DFT results

HSE06@PBE run on KInS2 (No. 166), +1.5% biaxial strain in the (0001) plane, other dimensions held finished: computed E_g^dir = 2.972 eV
DFT-r2SCAN run on PbAl2ZrO6 (I-42m) finished: computed E_g^dir = 3.112 eV
SevenNet-0 (machine-learned potential) run on LaBiLu2O6 (No. 164) finished: V/N = 16.1 Å3/atom
SevenNet-l3i5+D3(BJ) (machine-learned potential) run on gray As (No. 166), -1.2% uniaxial strain along [1-100] finished: softest optical mode frequency at q = 0 (negative if unstable) = 170.2 1/cm